DFT results

1. NiAl (#221), randomly distributed substitutional Al on Ni sites, concentration 12% on the nickel sublattice, 6.1 per 100 sites overall: PBEsol d_min(Ni–Ni) 2.75 Å, d_min(Ni–Al) 2.34 Å, d_min(Al–Al) 2.53 Å
2. Al3Ni (#62), disorder due to antisite defects, S_LRO = 0.00, versus 1 for the ordered crystal and 0 for random site occupancy: PBEsol (remark: the lattice partly rebuilt itself on relaxing; a cell changed shape, which a film might not allow) d_min(Ni–Ni) 2.37 Å, d_min(Ni–Al) 2.26 Å, d_min(Al–Al) 2.49 Å